Computed values

(21-30)-oriented η-Cu2In surface (space group P63/mmc), terminated by a half layer of Cu over CuIn
functional: r2SCAN meta-GGA
surface energy: 0.9 J/m²

Sc11Nb3O24 (space group P1), Fe_Sc center, Wyck. 1a, frac. coords. 0.53 0.28 0.18, most defect-favoring growth limit
functional: r2SCAN with HSE06 band edges
remark: further charges may be stable
formation energy with Fermi level at valence band top (charge +3): -2.68 eV
formation energy with Fermi level at valence band top (charge +2): -2.17 eV
formation energy with Fermi level at valence band top (charge +1): -1.07 eV
formation energy with Fermi level at valence band top (charge 0): 0.49 eV
formation energy with Fermi level at valence band top (charge -1): 4.02 eV
formation energy with Fermi level at valence band top (charge -2): 8.22 eV

In3AlO6 (space group R-3)
functional: r2SCAN meta-GGA
volume: 12 Å³ per atom

(103)-oriented Er2Mg2Ru surface (space group I4/mmm), terminated by a half layer of Ru over Er
functional: r2SCAN meta-GGA
surface energy: 1.2 J/m²

(30-1)-oriented Hf2S3 surface (space group Cc), terminated by Hf2S3 over Hf2S3
functional: r2SCAN meta-GGA
mean surface energy: 1.10 J/m²
mean tensile surface stress averaged over directions: -0.2 N/m

La2ZnTiO6 (space group P21/c), F_O center, atomic position 4e: 0.34, 0.22, 0.04
functional: r2SCAN with HSE06 band edges
remark: further charges may be stable
unpaired electrons (charge +1): 0.00
unpaired electrons (charge 0): 1

(100)-oriented La3Si3Cl2 surface (space group C2/m), terminated by Cl over Cl
functional: r2SCAN+rVV10
surface energy: 0.7 J/m²

(01-11)-oriented Pt2Ga3 surface (space group P-3m1), terminated by Ga over Pt
functional: r2SCAN meta-GGA
outer atoms move out from slab middle (Ga): -0.37 Å